Calculations on the H-Ba pair (H<sub>i</sub>–Ba<sub>Hf</sub>) in monoclinic HfO<sub>2</sub> (space group P2<sub>1</sub>/c) (spin-polarized, total moment 1 μB at charge state -2 and 0 μB at charge state -3) with r2SCAN (remark: one charge is never the lowest (negative U); the host also self-traps holes; from an extrapolated curve; such barriers missed their lab check, and real ones can be far lower) yield a classical barrier to hole trapping by the defect in charge state -3, from configuration-coordinate curves of 0.14 eV.